* thermal ALD of CuAl on Al/Cu-terminated η2-CuAl(001) (axes b < c < a) from Cu(hfac)(cod), then Al(CH3)3, then H2, doses: 10 Pa for 2 s then 100 Pa for 10 s then 100 Pa for 10 s, with 5 s purges, cod: 1,5-cyclooctadiene, hfac: hexafluoroacetylacetonate: a mean-field microkinetic model on r2SCAN+rVV10//rev-vdW-DF2 (worse than guessing on published processes) (remark: this model missed its lab check; the precursor already loosens a ligand as it lands; the model has no sink for the precursor's carbon, so any that stays limits growth; saturation is unsure, as dense layers rebuild the surface; the cycles deposit an excess of the co-reactant's metal, with solid Al2O3 favoured; the co-reactant alone keeps depositing its own metal) net growth per cycle (GPC) of Al at 400 °C 69 atoms/nm², net growth per cycle (GPC) of Cu at 400 °C 0.00 atoms/nm²
* thermal ALD of CuAl2 on Al/Cu-terminated θ-CuAl2(101) from [CuI]3, then AlH(CH3)2, doses: 10 Pa for 2 s then 100 Pa for 10 s, with 5 s purges: a mean-field microkinetic model on optB88-vdW//rev-vdW-DF2 (worse than guessing on published processes) (remark: this model missed its lab check; growth may be false or begin too cold, as the functionals may put it too far downhill; growth from the precursor alone may be false; saturation is unsure, as dense layers rebuild the surface; unlimited, CVD-like growth from an endless supply of gas, off the film's composition; the co-reactant alone keeps depositing its own metal) net growth per cycle (GPC) of Al at 300 °C 300000 atoms/nm², net growth per cycle (GPC) of Cu at 300 °C 13000 atoms/nm², net growth per cycle (GPC) of Al at 400 °C 1.9e+06 atoms/nm², net growth per cycle (GPC) of Cu at 400 °C 78000 atoms/nm²
* thermally driven ALD of Ni2Al3 on (10-11)-oriented, Al-terminated Ni2Al3 with the pulse sequence Ni(CH2CHCH2)Cp → Al(C2H5)3, doses: 10 Pa for 2 s then 100 Pa for 10 s, with 5 s purges: a mean-field microkinetic model on RPBE//rev-vdW-DF2 (worse than guessing on published processes) (remark: this model missed its lab check; growth from the precursor alone may be false; the model has no sink for the precursor's carbon, so any that stays limits growth; no growth of Ni2Al3; that may be false, as this functional puts deposition too far uphill) net growth per cycle (GPC) of Al at 100 °C 0.00 atoms/nm², net growth per cycle (GPC) of Ni at 100 °C 0.00 atoms/nm²
* thermal ALD of NiAl on Al-terminated NiAl(100) from Ni(EtCp)2, then Al(CH3CH(CH2)CH3)3, doses: 10 Pa for 2 s then 100 Pa for 10 s, with 5 s purges: a mean-field microkinetic model on optB88-vdW//rev-vdW-DF2 (worse than guessing on published processes) (remark: this model missed its lab check; the model has no sink for the precursor's carbon, so any that stays limits growth; the cycles deposit an excess of the co-reactant's metal, with solid Al4C3 favoured; the co-reactant alone keeps depositing its own metal) net growth per cycle (GPC) of Al at 200 °C 100 atoms/nm², net growth per cycle (GPC) of Ni at 200 °C 0.0097 atoms/nm²
* thermal ALD of ZrAl3 on Al-terminated D023-ZrAl3(110) from Zr(CH3O)(MeCp)2(CH3), then AlCl3, then H2, doses: 10 Pa for 2 s then 100 Pa for 10 s then 100 Pa for 10 s, with 5 s purges: a mean-field microkinetic model on rev-vdW-DF2 (worse than guessing on published processes) (remark: this model missed its lab check; the model has no sink for the precursor's carbon, so any that stays limits growth; etching, with solid ZrC favoured; that may be false, as this functional puts deposition too far uphill) net growth per cycle (GPC) of Al at 300 °C -0.91 atoms/nm², net growth per cycle (GPC) of Zr at 300 °C -0.30 atoms/nm²